When Li₉Mg₂CdO₃ in #164 (on the lattice of Li9Mg2CoO3) is calculated with DFT-r2SCAN, the DOS within ~0.4 eV of EF is 0.367 states/eV per atom.
We ran DFT-r2SCAN on CSi₅ in #155 and found that its formation energy from the elements is 0.25 eV/atom.
We ran PET-OMat-S (machine-learned potential) on ZrNi₄Au₄ in #139 and found that its wavenumber of the lowest-lying optical phonon at the Brillouin zone centre (negative if imaginary) is 21.16 cm-1.
We ran HSE12 on NiAs-type NbS (-1.5% uniaxial strain along [1-100]) and found that its DOS within ~0.2 eV of EF is 0.482 states/eV per atom, its mean carrier speed at the Fermi energy is 7.458 10⁵ m/s, its strain-induced change in total energy is 2.166 meV per atom and its uniaxial stress σ (positive in tension) is -3.063 GPa.
When MgPb4SSe4 in I4/m (at 1.5 GPa) is calculated with DFT-PBEsol, the volume is 25.7 Å3/atom.
When ordered Si₀.₅Ge₀.₂₅Sn₀.₂₅ in #10 (+1.5% biaxial strain in the (010) plane) is calculated with DFT-HSE06 (remark: doubtful: the step to a band edge, which was taken from another method's bands, may not hold here), the calculated energy band gap is 0.00 eV.
We ran r2SCAN-L on Y₂PtZn in #123 (on the lattice of Y2NiZn) and found that its DOS within ~0.2 eV of EF is 0.584 states/eV per atom and its mean carrier speed at the Fermi energy is 4.508 10⁵ m/s.
We ran DFT-PBEsol on Mn6S4SeTe in Cm (+0.5% uniaxial strain along [001]) (remark: not the ground state) and found that its magnetic moment is 2.31 μ_B/atom.
When antiperovskite Ba3SnO in Pm-3m is calculated with DFT-PBEsol, the formation energy from the elements is -1.51 eV/atom.
When Al2Co3 in R-3m is calculated with PET-OMat-S (machine-learned potential), the C44 is 73.22 GPa, the ν (Hill average) is 0.287, the polycrystalline P-wave velocity is 6.325 km/s, the speed of sound (shear waves, polycrystal) is 3.455 km/s and the θD from the mean sound velocity is 504.0 K.
When K₃Na₂AuO₂Te in #115 (-1% biaxial strain in the (001) plane) is calculated with r2SCAN+D4, the me* is 1.02 m0.
We ran DFT-r2SCAN on KLaHf₂O₆ in #225 and found that its formation energy from the elements is -3.56 eV/atom.
We ran DFT (LDA) on BSeS in #2 and found that its volume is 20.6 Å3/atom.
When Sr₃Ta₂ZrO₉ in #164 is calculated with DFT-PBEsol, the compression modulus is 185 GPa.
We ran DFT-r2SCAN on Ti₅Mo₄Cu in #123 and found that its DOS within ~0.2 eV of EF is 1.291 states/eV per atom.
When C₄H₅BrN₂O in #2 (-2% biaxial strain in the (001) plane) is calculated with HSE06+D3, the calculated smallest valence-to-conduction band gap at the same k-point is 5.198 eV.